Computed values

| crystal | space group | method | E_form [eV/atom] |
|---|---|---|---|
| TlNpO(PO4) | C2/c | r²SCAN+U | -2.66 |
| In4Bi | P-3m1 | r²SCAN+rVV10 | 0.05 |
| Fe2Pd3 | Cmcm | r²SCAN | -0.11 |
| BaZr5N7 | Cmcm | r²SCAN | -1.74 |
| Ti4Rh3Pd | Pmma | r²SCAN | -0.71 |
| NbMoSi4 | P2 | r²SCAN | -0.47 |
| BiIrTe | P21/c | r²SCAN+rVV10 | -0.28 |
| CaLa2Sn | P4/mmm | r²SCAN | -0.49 |